Calculated properties

monoclinic ordered Mg2Si0.25Ge0.75O4 (space group Pm) | rigid-ion Morse (force field) | transverse speed of sound in a polycrystal: 3.690 km/s | elastic Debye temperature: 551.8 K